Calculated properties

Compound & Functional & Remark & ΔH(298 K) of reaction [eV] \\
\hline
reaction Ir(CH2CHCHCH2)Cp(g) + 30/13 H2O(g) → Ir(s) + 10/13 CpH(g) + CH2CHCHCH2(g) + 15/13 CO2(g) + 5/2 H2(g) & ωB97M-V with measured sublimation enthalpies & this method missed its lab check & 0.58 \\